Simulation summary

We ran r2SCAN, with a whole hole on Ge(NH2)2F2 (C2/m) (element: N, hole: whole) and found that its energy of the first inflection in the nitrogen K-edge XANES in the full core-hole (FCH) approximation is 401.4 eV, its N K-edge first-peak energy with a full core hole is 401.9 eV, its absorption cross-section at the first N K-edge peak with a full core hole is 1.721 Mb and its N K-edge XAS energy at maximum intensity, E_max (FCH) is 404.1 eV.